beta-silicon nitride, Si_N, charge +2, C1 but nearly C3 symmetry, atom: the defect's Si, with 1 N and 3 Si as neighbours
functional: r²SCAN
ω_E (stiffest axis, all other atoms clamped): 479 cm⁻¹
single-atom vibrational frequency along the axis of intermediate stiffness with all other atoms frozen: 435 cm⁻¹
ν̃_E (softest axis, all other atoms fixed): 378 cm⁻¹

4H-SiC (space group P63mc), F on C's site next to Si on C's site, 4H polytype, charge +3, C1 symmetry, atom: the defect's F, with 2 Si as neighbours
functional: r²SCAN
remark: the structure may be metastable in r2SCAN
ω_E (stiffest axis, all other atoms clamped): 361 cm⁻¹
single-atom vibrational frequency along the axis of intermediate stiffness with all other atoms frozen: 265 cm⁻¹
ν̃_E (softest axis, all other atoms fixed): 230 cm⁻¹

polar orthorhombic hafnium oxide (space group #29), H_i–C_O pair, charge -1, at a 4-fold site of O, C1 symmetry, atom: the defect's H, with 1 C and 3 Hf as neighbours
functional: r²SCAN
ω_E (stiffest axis, all other atoms clamped): 2872 cm⁻¹
single-atom vibrational frequency along the axis of intermediate stiffness with all other atoms frozen: 1015 cm⁻¹
ν̃_E (softest axis, all other atoms fixed): 731 cm⁻¹

alpha-quartz SiO2 (space group P3221), P on O's site, charge -1, C1 symmetry, atom: the defect's P, with 2 Si as neighbours
functional: RPBE at r²SCAN's lattice
ω_E (stiffest axis, all other atoms clamped): 485 cm⁻¹

c-silicon, C_i–Ga_Si pair, charge 0, C2v symmetry, atom: the defect's C, with 2 Si and 1 Ga as neighbours
functional: r²SCAN
ω_E (stiffest axis, all other atoms clamped): 866 cm⁻¹
single-atom vibrational frequency along the axis of intermediate stiffness with all other atoms frozen: 626 cm⁻¹
ν̃_E (softest axis, all other atoms fixed): 271 cm⁻¹